Q: What does DFT (PBEsol) give for trigonal O9 Sr3 Ti2 Zr1 in P-3m1 (at the lattice parameters of Ba3ZrTi2O9) (remark: without LO-TO splitting)?
A: The highest phonon wavenumber at q = 0 (without LO–TO splitting) is 787 cm⁻¹.

Q: What does PET-OMat-S (machine-learned potential) give for Hg2Sn2S3Te in P4mm (remark: without LO-TO splitting)?
A: The highest phonon wavenumber at q = 0 (without LO–TO splitting) is 218 cm⁻¹.